When platinum in an interstitial position (Ptᵢ) in cubic BN in F-43m is calculated with DD-RSH-CAM (remark: this charge state isn't settled), the Pt–N nearest-neighbour bond length for charge +3 is 1.86 angstrom. When platinum in an interstitial position (Ptᵢ) in monoclinic YAl₃N₄ in Cm (atomically ordered alloy) is calculated with r²SCAN (remark: this charge state isn't settled), the Pt–N nearest-neighbour bond length for charge +4 is 2.19 angstrom, the Pt–N nearest-neighbour bond length for charge +2 is 1.87 angstrom, the Pt–N nearest-neighbour bond length for charge +1 is 1.91 angstrom, the Pt–N nearest-neighbour bond length for charge 0 is 1.97 angstrom, the Pt–N nearest-neighbour bond length for charge -1 is 2.35 angstrom and the Pt–Al nearest-neighbour bond length for charge -3 is 2.38 angstrom.